First-principles data

Pt2CuIn [I4/mmm], neutral In vacancy, 32-atom cell | r2SCAN meta-GGA | mean outward shift of the defect site's first shell of neighbours -0.084 Å | largest shift of a host atom 0.110 Å
Ga1 Ni4 Sb1 Zr2 [C2/m, No. 12] | SevenNet-l3i5 (machine-learned potential) | volume 15.5 Å³/atom
Nb6 S3 Se1 Si3 Te2 [P31m, No. 157] | r2SCAN+D3(BJ) | formation energy -0.66 eV/atom
CdHgS2 [R3m], (11-20) surface, 4.1 Å film | DFT-LDA | ionization potential 5.74 eV
WFe5Al4 [P4/mmm], (110) surface, 8.1 Å film | PET-OMat-S (machine-learned potential) | surface energy 2.07 J/m2
SrHN [Pnma], (010) surface, 7.8 Å film | r2SCAN meta-GGA | electron affinity 1.47 eV
O1 Zr3(10-10) surface [R-3c, No. 167], 6.5 Å film | r2SCAN+rVV10 | theoretical band gap 0.00 eV
Co1 Ni3 [P-6m2, No. 187], neutral Ni vacancy (V_Ni) (next to 12 Ni), 36-atom cell | r2SCAN meta-GGA | density of states within about 0.4 eV of the Fermi level 1.142 states/eV per atom | spin polarisation near the Fermi level -73.21 % | largest spin moment on one atom 1.965 μB
Ru5 Ta1(10-10) surface [P-62m, No. 189], 4.1 Å film | r2SCAN meta-GGA | mean distance to the nearest neighbour 2.506 Å | distance between the film's outermost nuclei 2.506 Å | shortest distance between two atoms 2.469 Å
Rh2Al3 [P-3m1], (0001) surface, 10.2 Å film | GGA-PBEsol | density of states within about 0.2 eV of the Fermi level 0.533 states/eV per atom
Cl5 Cs2 Tl1(100) surface [I4mm, No. 107], 7.7 Å film | HSE06 hybrid DFT | theoretical band gap 3.83 eV
Ba1 Cd1 S2(001) surface [Pnma, No. 62], 13.8 Å film | HSE06 hybrid DFT (remark: doubtful: it includes the strain energy of another functional's geometry) | surface energy 0.47 J/m2